First-principles data

pristine iridium (111) substrate, C atom (in C2H6B; bonded to 3 H and B) of reacted BMe3 (split into C2H6B (on Ir) and CH3 (on Ir)), 0.98 nm⁻² coverage | RPBE ΔSCF on r2SCAN+rVV10 geometries (remark: not checked against measurements; other products may be lower) | core-level C 1s binding-energy shift (relative to C bonded to 3 H and B in gaseous BMe3, after adding the adsorbate-free surface's work function): -1.53 eV
bare Ru(0001), C atom (in C8H10ORu; bonded to 2 H, C and Ru) of reacted RuCpEt(CO)2 (split into C8H10ORu (on Ru) and CO (on Ru)), coverage 0.99 per nm² | r2SCAN ΔSCF on r2SCAN+rVV10 geometries (remark: its lab check passed, but had no case like this; other products may be lower) | C 1s binding energy (referenced to the Fermi level, calibrated to one measured line): 283.30 eV
SiCl2 adsorbed on the clean Si-Co-Si-terminated CoSi2(111) surface, undissociated, 0.91 molecules/nm² | r2SCAN+rVV10 (remark: not checked against measurements) | adsorption energy (negative if bound): -2.90 eV
S replacing Al at the coincidence heterointerface of NiAl(110) and the Si-terminated (111) face of 3C-SiC, A = 1.16 nm² per solute, coincidence lattice of 10:14 surface meshes, azimuthal rotation 10.9°, SiC strained by 1.4% and -0.6% | RPBE (remark: the same calculation in r2SCAN missed its lab check; an idealized interface, with no sites tried inside the SiC; includes a transfer of charge that parted faces wouldn't have) | Rice-Wang strengthening energy per solute atom (positive = strengthening, negative = embrittling), solute remaining on the SiC surface: -1.12 eV
N-terminated (10-11) surface of ε-phase TaN with a layer of adsorbed O atoms, lateral cell area: 1.12 nm² | rev-vdW-DF2 (remark: not checked against measurements; the surface itself rearranges; at best metastable in rev-vdW-DF2; may be far too high, as forms that rebuild the surface were set aside) | mean formation energy per adsorbate at 21.4 per nm², against O2(g): -2.35 eV
Si in place of an interfacial Sc atom in the Al3Sc(111)/Ru(0001) coincidence cell, one impurity atom per 0.87 nm², near-coincidence match of 3:13 surface cells, in-plane rotation 16.1°, misfit accommodated by straining the ruthenium 2.7% and 2.7% | DFT-r2SCAN (remark: this method missed its lab check; an idealized interface, with no sites tried inside the Ru; the conductor would break within itself first) | Rice-Wang ΔW_sep per solute, solute retained on the cleaved Ru surface (< 0 embrittling): -0.16 eV | change in ideal work of separation per area, solute remaining on the Ru surface: -0.03 J/m²
dissociative electron attachment to gas-phase WH2 yielding H⁻ and WH | r2SCAN-D4//ωB97X-D3(BJ) (remark: not checked against measurements) | thermochemical onset at 0 K: 2.16 eV
hydrogen interstitial (H_i) in a-In-Ga-Zn-O with In:Ga:Zn = 1:4:1, mean over samples | r2SCAN + transition-state theory (remark: a learned potential made the glass; the activation energy is too high, to judge by measurements) | log₁₀(D / cm² s⁻¹) in charge state +1 at 100 °C: -19.8 | log₁₀(D / cm² s⁻¹) in charge state +1 at 200 °C: -15.9 | log₁₀(D / cm² s⁻¹) in charge state +1 at 300 °C: -13.3 | log₁₀(D / cm² s⁻¹) in charge state +1 at 400 °C: -11.5
Mo-substituted orthorhombic Pca2_1 ZrO2 (Mo on 6.25% of cation sites) compensated by vacancies on 3.12% of cation sites, unstressed, a single quasi-random Zr29Mo2O64 supercell, uniform P reversal in which polar and spacer layers trade places | HSE06 on r2SCAN+rVV10 geometries (remark: not checked against measurements; the saddle didn't fully converge; the band's highest image may be no saddle; may be too low, as this method's own top may lie elsewhere; another path to the same state is lower) | ferroelectric switching barrier: 24.8 meV per formula unit
hydrogenated amorphous silicon carbonitride (SiCN:H) with 21% H (modelled as Si46N32C26H28), reaction Si-H + HF → Si-F + H2 of one molecule with one Si-H bond, at one 1.48 Å bond picked for a low product, with the attacked Si bonded to 1 H and 3 N, and the leaving H to 1 Si | PBE0-D3(BJ) on r2SCAN+rVV10 geometries (remark: the same calculation in r2SCAN+rVV10 missed its lab check on reaction energies; the glass is a bond-switching model; this glass's gap and easiest reactions may be those of defects) | reaction energy ΔE (from the isolated molecule and bare glass, byproduct released as gas, negative if favorable): -1.37 eV
amorphous Al2O3 with 7.2 OH per nm², AsH3 adsorbed, 1.11 nm² cell, gas at 10 Pa | transition-state theory on r2SCAN+rVV10 (remark: not checked against measurements; one patch of a glass that a learned potential made; the slab has a lower form) | log10 θ_mol,eq (fractional, non-reactive) at 250 °C: -7.8
bct In | DFT-r2SCAN (remark: not checked against measurements) | (ħω_p,a)²: 112 eV² | square of the intraband plasma energy along the c axis: 117 eV²
SiHF3 adspecies on the Si-terminated (011) surface of IrSi (cell axes b < a < c) | rev-vdW-DF2 | change in zero-point energy upon adsorption: 0.01 eV | sum of net atomic Bader charges over the adsorbate: -0.05 e | work function change upon adsorption at one adsorbate per 1.57 nm²: 0.14 eV | wavenumber of the stiffest harmonic adsorbate mode: 2263 cm^-1
the reaction CH3NH2* → CH2NH2* + H* on Si-terminated hexagonal MoSi2(10-11) | RPBE//rev-vdW-DF2 | activation barrier relative to the adsorbed reactant: 1.69 eV | energy of the activated complex relative to the reactant in the gas phase: 1.05 eV
atomic Al adsorbed on Al/Ni-terminated NiAl(110) precovered with 12.2 Al per nm², 1.64 nm² cell | RPBE//rev-vdW-DF2 (remark: the same calculation in rev-vdW-DF2 missed its lab check on clean surfaces; the surface itself rearranges; the clean surface's cell may differ in width) | E_ads − E_ads(clean surface), positive if weaker: -0.58 eV
N_O in low-density a-InGaZnO4 (4.75 g/cm³), site-averaged | DFT-r2SCAN (remark: a learned potential made the glass; not checked against measurements, and a related check on crystals missed; a single hole may be bound too weakly) | effective U parameter (correlation energy): 0.66 eV
oxygen interstitial (O_i) in a-In-Ga-Zn-O with In:Ga:Zn = 2:1:3, at a site where it rests at charge 0 as a peroxide ion, with O bonded to In at 2.15 Å, In at 2.27 Å, and O bonded to Zn at 1.93 Å, Zn at 2.07 Å | HSE06 (relaxed in HSE06) (remark: a learned potential made the glass; not checked against measurements, and a related check on crystals missed; one site in one model) | (0/-) CTL below the CBM: 0.18 eV | (-/2-) CTL below the CBM: 0.95 eV | (0/2-) CTL above the VBM: 1.51 eV | acceptor ionization energy (0/-): 1.89 eV | (-/2-) CTL above the VBM: 1.13 eV
complexation reaction [GeF3(OH)(H2O)2] + HF ⇌ [GeF4(H2O)2] + H2O in aqueous medium | ωB97M-V/SMD//B3LYP-D4 with no outer waters (remark: not checked against measurements, and ωB97M-V/SMD's mean absolute error on binding constants is 8.1 log units) | base-10 logarithm of the equilibrium constant at 25 °C: 6.3 | standard Gibbs energy of reaction (ΔrG°) at 25 °C: -36.0 kJ/mol
F atom loss from gaseous AlHF to form AlH | r2SCAN-D4//ωB97X-D3(BJ) (remark: not checked against measurements) | dissociation energy at 0 K: 5.56 eV
reaction Ti(NH2)CpCl2* → TiCp(NH)Cl2* + H* on N/Ti-terminated TiN(100) | harmonic transition-state theory on optB88-vdW//rev-vdW-DF2 (remark: the same calculation in rev-vdW-DF2 missed its lab check on barriers; further bonds break past the saddle) | 200 °C forward rate constant, log10(k/s⁻¹): 1.3 | 300 °C forward rate constant, log10(k/s⁻¹): 3.4 | 400 °C forward rate constant, log10(k/s⁻¹): 4.8 | common logarithm of the rate constant of the back reaction in s⁻¹ per site, at 300 °C and unit coverages: 8.0
loss of one H atom from adsorbed CH2NH to the surface, forming CHNH* and H*, on Si-terminated Mo3Si(110) | rev-vdW-DF2 (remark: this method missed its lab check) | activation barrier relative to the adsorbed reactant: 0.86 eV | energy of the activated complex relative to the reactant in the gas phase: -0.84 eV
aqueous cleavage of the Sn-O bond of Sn(OH)3-OIn(OH)2(H2O) (a cluster model of an oxide of In, Ga, Zn or Sn, such as IGZO or ITO) by H3PO4, 1 M etchant, 3 more waters treated explicitly, bond from the metal to the incoming group forms first | ωB97M-V/SMD//B3LYP-D4 (remark: this method missed its lab check; the metal has fewer neighbors than in many solids, so may react far more easily than its film; the metal may hold too few waters; ωB97M-V's barriers on metals are below measured ones; forms with a further bridge, which can be much lower, were left out) | electronic part (gas phase) of the Gibbs activation barrier at 25 °C: 48.5 kJ/mol | solvation contribution to the Gibbs free energy of activation (implicit solvent, 25 °C): 19.3 kJ/mol | zero-point correction to the Gibbs free energy barrier at 25 °C: 0.6 kJ/mol | thermal enthalpy contribution to the Gibbs free energy of activation at 25 °C: -0.6 kJ/mol | -TΔS term in the Gibbs free energy barrier at 25 °C: 0.6 kJ/mol
a Si dangling bond (backed by three O) with As in place of the Si near the interface of SiO2 on the polar faces of 4H-SiC, 4.6 Å into the amorphous SiO2 from interface 1, the Si face, (0001), of 4H-SiC against SiO2 | DFT-HSE06 (remark: one site in one model; one charge is only metastable; this method missed its lab check) | 0/-1 trap level above the valence band edge of 4H-SiC: 4.19 eV
a free-standing (101) film of 8 cation layers cut from polar orthorhombic (Pca21) HfO2, polar axis c, with 3 HF taken up on each face per 36 Å² cell | PBEsol on r2SCAN+rVV10 geometries (remark: not checked against measurements) | parent bulk phase energy with the monoclinic (P21/c) bulk set to zero: 60.0 meV per cation
the gas-phase ion-pair formation e⁻ + Mo(OEt) → Mo⁺ + OEt⁻ + e⁻ | B2GP-PLYP-D3(BJ)//ωB97X-D3(BJ) (remark: not checked against measurements) | thermochemical onset at 0 K: 8.51 eV
reaction HBr* → Br* + H* on Si-terminated C54-TiSi2(111) precovered with 8.8 Br per nm², lateral cell area: 1.36 nm² | harmonic transition-state theory on rev-vdW-DF2 (remark: this method missed its lab check on clean surfaces' barriers; the surface itself rearranges; the layer has a lower arrangement that the search missed; the layer rearranges into a higher form than its reference, and a lower one may exist; the search may have missed a lower arrangement of the layer; may include a further rebuilding of the surface; the layer is metastable) | common logarithm of the rate constant of the back reaction in s⁻¹ per site, at 300 °C and unit coverages: -3.3
the gas-phase ion-pair formation e⁻ + Rh(PF3) → Rh⁺ + PF3⁻ + e⁻ | ωB97M-V//ωB97X-D3(BJ) (remark: not checked against measurements; unsure, as CCSD(T) disagrees; an atom's spin-orbit lowering may be too small) | thermochemical onset at 0 K: 9.74 eV
amorphous RuO2 film on Ru(0001) bearing 3.8 OH/nm² (model of the native oxide on Ru), aniline adsorbed, slab cell with a surface area of 1.57 nm² | transition-state theory on rev-vdW-DF2//r2SCAN+rVV10 (remark: not checked against measurements; its electronic state is in doubt; one patch of a glass that a learned potential made) | activation energy of non-dissociative desorption at 250 °C (Arrhenius): 1.39 eV | log10 of the molecular desorption rate constant in s⁻¹ at 150 °C: 1.8 | log10 of the molecular desorption rate constant in s⁻¹ at 250 °C: 5.0 | log10 of the molecular desorption rate constant in s⁻¹ at 350 °C: 7.1 | log10 of the molecular desorption rate constant in s⁻¹ at 450 °C: 8.6
anatase cell of 8 TiO2 units in which scandium replaces 2 of the titanium atoms and 1 oxygen atom is missing, lowest-energy configuration found, relaxed to zero stress, space group P1, parent anatase axes with a ≤ b, single domain at 0 K and constant strain | r2SCAN+rVV10 with PBEsol's Born charges and ε∞ (remark: this method missed its lab check; the anatase cell is probably only metastable; the anatase cell is partly reconstructed) | isotropic average of the static dielectric tensor: 22.2 | static εr (E ∥ a): 18.7 | static relative permittivity along the b axis: 25.8 | εc(0): 22.1
tetragonal BaTiO3 (P4mm, #99), Mo_Ba defect, using elemental reference phases for the atomic chemical potentials | rev-vdW-DF2 with HSE06 band edges (remark: the perfect host is probably unstable at 0 K; not checked against measurements) | formation energy ΔEf with the Fermi level at the center of the bandgap: 3.53 eV | favoured charge state with the Fermi energy at the middle of the band gap: 4 e
antipolar orthorhombic (Pbca) ZrO2 with La on 6.25% of the cation sites and compensating vacancies on 1.56% of the O sites, with the dopants filling adjacent cation planes in turn, normal to the polar phase's b axis, unstrained Zr30La2O63 supercell | DFT-r2SCAN (remark: not checked against measurements) | short lattice constant of the pseudocubic cell: 5.078 Å | intermediate pseudocubic lattice parameter: 5.141 Å | longest pseudocubic lattice parameter: 5.297 Å
CNH2_ad → NH2_ad + Cad step on the Al-terminated γ-TiAl(110) slab | optB88-vdW//rev-vdW-DF2 (remark: the same calculation in rev-vdW-DF2 missed its lab check) | activation barrier relative to the adsorbed reactant: 0.60 eV